Calculated properties

[r²SCAN+rVV10] clean (111) surface of copper, surface Cu atom (bonded to 9 Cu, and to Mo of the adsorbate; level with the adsorbate-free surface's top heavy atom) beside the adsorbed product of the step MoO2Cl2 → MoO2Cl* + Cl*, surface coverage 1.14 nm⁻² (remark: the product may have lower forms): min. Cu-Cu bond distance = 2.45 Å, d_max(Cu–Cu) = 2.62 Å, interatomic distance of the Cu-Mo bond (substrate to adsorbate) = 2.46 Å